Task: estimate the r2SCAN with a full core hole result for an O atom (neighbours Zn at 1.92 Å (which has 4 O), Zn at 1.95 Å (4 O), Zn at 1.99 Å (4 O), Zn at 2.03 Å (4 O); 3.13 Å from the defect) at an O vacancy (charge +2; the missing O was bonded to 2 In and 2 Zn; nearest metals In at 2.2 Å, In at 2.4 Å, Zn at 2.7 Å, Zn at 2.9 Å and Zn at 3.1 Å) in amorphous InGaZnO4 (cooled at 270 K/ps) (1 eV broadening, energy scale calibrated to ZnO's measured peak) (remark: not checked against measurements; a learned potential made the glass).
Answer: oxygen K-edge photoabsorption cross section at peak 1 of 2 1.52 Mb and O K-edge absorption cross section at the 2nd of 2 peaks 0.44 Mb

Task: estimate the r2SCAN result for H interstitial in amorphous In-Ga-O (In:Ga = 2:1) (charge +1, as a hydroxyl whose O is bonded to In at 2.22 Å, Ga at 2.22 Å, In at 2.43 Å, with the next O 2.42 Å from H) (remark: a learned potential made the glass; this method's wavenumbers just missed their lab check).
Answer: harmonic O–H stretch wavenumber 3664 cm-1, oxygen–hydrogen bond length 0.971 Å and q_Bader(H) 0.57 e

Q: What does HSE06 ΔSCF on r2SCAN+rVV10 geometries give for a C atom (bonded to H, N and 2 C; one of 2 alike) of gaseous di-sec-butylamine (HNsBu2) (isolated molecule)?
A: The C 1s binding energy (referenced to the vacuum level, calibrated to one measured line) is 291.03 eV and the carbon 1s core-electron binding energy shift (ΔCEBE) from C bonded to 4 H in gaseous CH4 is 0.19 eV.

Q: What does HSE06 on r2SCAN geometries give for an O atom (neighbours Ga at 1.84 Å (which has 3 O), Ga at 1.89 Å (4 O), Ga at 1.99 Å (5 O); 2.83 Å from the defect) at an O vacancy (charge +1; the missing O was bonded to 3 Ga; nearest metals Ga at 1.8 Å, Ga at 1.8 Å, Ga at 2.0 Å, Ga at 3.3 Å and Ga at 3.5 Å) in amorphous In-Ga oxide (In:Ga = 1:5) (remark: not checked against measurements; a learned potential made the glass; this form is never the stable one in HSE06)?
A: The isotropic ¹⁷O hyperfine constant a_iso is -55.7 MHz, the ¹⁷O HFC tensor principal value of least magnitude is -45.4 MHz, the principal ¹⁷O hyperfine coupling constant of intermediate magnitude is -46.6 MHz and the ¹⁷O hyperfine principal value (largest in magnitude) is -75.2 MHz.

Task: estimate the ωB97X-D3(BJ) result for gaseous InF3 (name: indium trifluoride).
Answer: Hirshfeld atomic charge of In 0.99 e and Hirshfeld partial charge on each fluorine atom -0.33 e

Q: What does HSE06 on r2SCAN geometries give for W-doped InGaZnO4 (R3m, 11.1% of Ga sites substituted, 1.4×10²¹ cm⁻³) (crystal with Ga and Zn in separate layers, periodic array of neutral dopants, at the undoped r2SCAN lattice, site symmetry m, no spin-orbit coupling) (remark: not checked against measurements; another form is close in energy, and other methods may prefer it)?
A: The height of the Fermi level above the conduction band bottom for rigid-band doping of the pure crystal to the same free-electron density is 1.329 eV and the Fermi-level density of states N(EF) for the same number of electrons in rigid host bands is 2e+21 per eV per cm³.

Task: estimate the LC-ωPBE-D3(BJ)/SMD//B3LYP-D4 result for the reaction with liquid water that breaks the Ge–N bond in a Ge(OH)3-NH2 cluster representing the oxidized surface of germanium nitride (3 further explicit waters, in pure water, associative path) (remark: this method missed its lab check; the change with temperature is unreliable).
Answer: log10 of the per-bond transition state theory rate in s⁻¹ at 80 °C in pure H2O 4.7 and log10 of the per-bond transition state theory rate in s⁻¹ at 160 °C in pure H2O 4.5

Q: What does harmonic transition-state theory on RPBE//rev-vdW-DF2 give for the reaction NH3* + I* → NH2* + HI* on the N/Ti-terminated TiN(100) surface (remark: a lower minimum lies just before the saddle)?
A: The log10(kf/s⁻¹) at 200 °C, per site at unit coverages is -6.8, the log10(kf/s⁻¹) at 300 °C, per site at unit coverages is -3.3 and the log10(kf/s⁻¹) at 400 °C, per site at unit coverages is -0.8.